| Compound | Space group | System | Theory | Remark | Surface energy [J/m²] |
|---|---|---|---|---|---|
| RuIr4(10-11) | #166 | film thickness 9.3 Å | HSE | doubtful: it includes the strain energy of another functional's geometry | 3.31 |
| Ba2In3Bi2 | C2/m | (100) surface, 11.5 Å film | HSE | doubtful: it includes the strain energy of another functional's geometry | 0.37 |